Au (111) (Fm-3m), film thickness 7.1 Å by r²SCAN+D3(BJ) (remark: doubtful: it includes the strain energy of another functional's geometry) -> surface energy 1.20 J/m^2 [experimental value: Au (fcc, Fm-3m): mean surface energy = 1.4 J/m²]
InGaO3 (0001) (R-3), film thickness 19.1 Å by DFT-PBE -> surface energy 1.01 J/m^2